Ir7Zr(111) surface in #225 | r2SCAN | H2O adsorption energy using the regularized-restored SCAN (r²SCAN) functional: -1.10 eV | NH3 adsorption energy using the regularized-restored SCAN (r²SCAN) functional: -1.41 eV | ΔE_ad(H2O) − ΔE_ad(NH3) from DFT with r²SCAN: 0.306 eV
Ag8In2Sn in C2/m | r2SCAN | H2O adsorption energy using the regularized-restored SCAN (r²SCAN) functional: -0.24 eV | NH3 adsorption energy using the regularized-restored SCAN (r²SCAN) functional: -0.38 eV | ΔE_ad(H2O) − ΔE_ad(NH3) from DFT with r²SCAN: 0.142 eV
Rh4Zr3Si4(121) surface in #71 | r2SCAN | H2O adsorption energy using the regularized-restored SCAN (r²SCAN) functional: -1.03 eV | NH3 adsorption energy using the regularized-restored SCAN (r²SCAN) functional: -1.24 eV | ΔE_ad(H2O) − ΔE_ad(NH3) from DFT with r²SCAN: 0.211 eV
RuTh3(010) surface in #62, slab: large | r2SCAN | H2O adsorption energy using the regularized-restored SCAN (r²SCAN) functional: -0.83 eV | NH3 adsorption energy using the regularized-restored SCAN (r²SCAN) functional: -0.76 eV | ΔE_ad(H2O) − ΔE_ad(NH3) from DFT with r²SCAN: -0.064 eV
Cu2YSb2(010) surface in #63 | r2SCAN | H2O adsorption energy using the regularized-restored SCAN (r²SCAN) functional: -0.76 eV | NH3 adsorption energy using the regularized-restored SCAN (r²SCAN) functional: -0.91 eV | ΔE_ad(H2O) − ΔE_ad(NH3) from DFT with r²SCAN: 0.142 eV
PdNiSi2(110) surface in #26 | r2SCAN | H2O adsorption energy using the regularized-restored SCAN (r²SCAN) functional: -0.49 eV | NH3 adsorption energy using the regularized-restored SCAN (r²SCAN) functional: -1.07 eV | ΔE_ad(H2O) − ΔE_ad(NH3) from DFT with r²SCAN: 0.58 eV
Ru2SrB2(001) surface in #139 | r2SCAN | H2O adsorption energy using the regularized-restored SCAN (r²SCAN) functional: -1.02 eV | NH3 adsorption energy using the regularized-restored SCAN (r²SCAN) functional: -0.77 eV | ΔE_ad(H2O) − ΔE_ad(NH3) from DFT with r²SCAN: -0.25 eV
beta-MoB2 in R-3m, (10-14) surface | r2SCAN | H2O adsorption energy using the regularized-restored SCAN (r²SCAN) functional: -0.65 eV | NH3 adsorption energy using the regularized-restored SCAN (r²SCAN) functional: -0.99 eV | ΔE_ad(H2O) − ΔE_ad(NH3) from DFT with r²SCAN: 0.345 eV
Heusler MnCo2Si(110) surface in #225 | r2SCAN | H2O adsorption energy using the regularized-restored SCAN (r²SCAN) functional: -0.49 eV | NH3 adsorption energy using the regularized-restored SCAN (r²SCAN) functional: -0.79 eV | ΔE_ad(H2O) − ΔE_ad(NH3) from DFT with r²SCAN: 0.30 eV
Cu7Al in Fm-3m, (111) surface | r2SCAN | H2O adsorption energy using the regularized-restored SCAN (r²SCAN) functional: -0.51 eV | NH3 adsorption energy using the regularized-restored SCAN (r²SCAN) functional: -0.85 eV | ΔE_ad(H2O) − ΔE_ad(NH3) from DFT with r²SCAN: 0.336 eV
LuFe2Co in R-3m, (0001) surface | r2SCAN | H2O adsorption energy using the regularized-restored SCAN (r²SCAN) functional: -0.95 eV | NH3 adsorption energy using the regularized-restored SCAN (r²SCAN) functional: -1.01 eV | ΔE_ad(H2O) − ΔE_ad(NH3) from DFT with r²SCAN: 0.059 eV
B2 PdCu in Pm-3m, (110) surface | r2SCAN | H2O adsorption energy using the regularized-restored SCAN (r²SCAN) functional: -0.38 eV | NH3 adsorption energy using the regularized-restored SCAN (r²SCAN) functional: -0.76 eV | ΔE_ad(H2O) − ΔE_ad(NH3) from DFT with r²SCAN: 0.387 eV
Rh3Ru2FeTi2B2(310) surface in #55 | r2SCAN | H2O adsorption energy using the regularized-restored SCAN (r²SCAN) functional: -1.07 eV | NH3 adsorption energy using the regularized-restored SCAN (r²SCAN) functional: -1.31 eV | ΔE_ad(H2O) − ΔE_ad(NH3) from DFT with r²SCAN: 0.238 eV
CaCu5-type Co5Th(0001) surface | r2SCAN | H2O adsorption energy using the regularized-restored SCAN (r²SCAN) functional: -0.84 eV
Cu6Ge in R-3m | r2SCAN | H2O adsorption energy using the regularized-restored SCAN (r²SCAN) functional: -0.35 eV | NH3 adsorption energy using the regularized-restored SCAN (r²SCAN) functional: -0.67 eV | ΔE_ad(H2O) − ΔE_ad(NH3) from DFT with r²SCAN: 0.322 eV
FeCo2Ga3 in P4/mmm, (110) surface | r2SCAN | H2O adsorption energy using the regularized-restored SCAN (r²SCAN) functional: -0.52 eV | NH3 adsorption energy using the regularized-restored SCAN (r²SCAN) functional: -0.90 eV | ΔE_ad(H2O) − ΔE_ad(NH3) from DFT with r²SCAN: 0.381 eV